Computed values

1. Hf₂BN(101̄8) slab (space group P6₃/mmc, #194): r2SCAN electron work function 3.5 eV
2. Sc₂WAl₃(211) slab (space group P4₃32, #212): r2SCAN electron work function 4.0 eV
3. CaRh2Zn3 (space group P6/mmm), (30-31) surface: PBEsol electron work function 3.8 eV
4. Ta6Ga2Ge9As (space group C2), (001) surface: r2SCAN electron work function 4.4 eV
5. WRu2Os (space group Cmcm), (010) surface: r2SCAN electron work function 4.8 eV
6. HfPd2Hg (space group P4/nmm), (001) surface: r²SCAN+rVV10 electron work function 3.5 eV
7. CoGaGe (space group Pnma), (102) surface, no spin: r2SCAN electron work function 4.5 eV
8. NiPt₂Be₃(101̄1) slab (space group P3̄m1, #164): r2SCAN electron work function 4.8 eV
9. LiScPt₂(111) slab (space group Fm3̄m, #225): r2SCAN electron work function 3.7 eV
10. LaIr₂Ge₂(001) slab (space group I4/mmm, #139): r2SCAN electron work function 2.1 eV
11. Zr₂RhPt₇(131) slab (space group Cmmm, #65): r2SCAN electron work function 4.6 eV
12. Ti₂WNi(221) slab (space group Fm3̄m, #225), spin polarisation off: PBEsol electron work function 4.1 eV